When FeCo2 (space group C2/m) is calculated with r2SCAN meta-GGA, the formation energy from the elements is -0.11 eV per atom.

We ran r2SCAN meta-GGA on Nb3Ta8 (space group C2/m) and found that its formation energy from the elements is 0.00 eV per atom.

When C6H6N2O2 (space group P21/c) is calculated with r²SCAN+rVV10, the formation energy from the elements is -0.30 eV per atom.

We ran r²SCAN+rVV10 on HgLaFrS3 (space group Cmcm) and found that its formation energy from the elements is -1.54 eV per atom.

When NiFe3Hf4 (space group Pmmm) is calculated with r2SCAN meta-GGA, the formation energy from the elements is -0.20 eV per atom.

When SrSn2S4 (space group Pnma) is calculated with r²SCAN+rVV10, the formation energy from the elements is -1.02 eV per atom.

When Mg2Pd3Ag (space group P4/mmm) is calculated with r2SCAN meta-GGA, the formation energy from the elements is -0.53 eV per atom.

When C11H10ClNO2S (space group P-1) is calculated with r²SCAN+rVV10, the formation energy from the elements is -0.16 eV per atom.

When Hg3CdSe4 (space group I-42m) is calculated with r²SCAN+rVV10, the formation energy from the elements is -0.35 eV per atom.

When LaSrO2At (space group P21/m) is calculated with r²SCAN+rVV10, the formation energy from the elements is -3.01 eV per atom.

When TiCrO3 (space group P1) is calculated with r²SCAN+U, the formation energy from the elements is -2.75 eV per atom.

When AlGa2Rh5 (space group Pbam) is calculated with r2SCAN meta-GGA, the formation energy from the elements is -0.64 eV per atom.

When Rb2Cd3(SO4)3(OH)2·2H2O (space group Cmc21) is calculated with r2SCAN meta-GGA, the formation energy from the elements is -1.50 eV per atom.

We ran r²SCAN+rVV10 on C14H12F2N4S2 (space group P-1) and found that its formation energy from the elements is -0.13 eV per atom.

When In2Au4Ba (space group I4/mcm) is calculated with r2SCAN meta-GGA, the formation energy from the elements is -0.49 eV per atom.

We ran r2SCAN meta-GGA on ordered Sr0.5Ca0.5IrSi (space group P4mm) and found that its formation energy from the elements is -0.84 eV per atom.

When OsAcRb2O6 (space group Fm-3m) is calculated with r2SCAN meta-GGA, the formation energy from the elements is -2.04 eV per atom.

We ran r²SCAN+U on Fe8Ni3Ba2Sb2O22 (space group C2/m) and found that its formation energy from the elements is -1.81 eV per atom.

We ran r²SCAN+rVV10 on Ga3FrI8 (space group C2/m) and found that its formation energy from the elements is -0.70 eV per atom.

We ran r2SCAN meta-GGA on Ti12Zn3Ga (space group P4/mmm) and found that its formation energy from the elements is -0.17 eV per atom.

When Zn5AgBa2 (space group Cmcm) is calculated with r2SCAN meta-GGA, the formation energy from the elements is -0.19 eV per atom.

When BaNi2In3 (space group Cmcm) is calculated with r2SCAN meta-GGA, the formation energy from the elements is -0.33 eV per atom.

We ran r2SCAN meta-GGA on In2Mg (space group Immm) and found that its formation energy from the elements is -0.08 eV per atom.

We ran r2SCAN meta-GGA on PbPdNa2 (space group C2/m) and found that its formation energy from the elements is -0.26 eV per atom.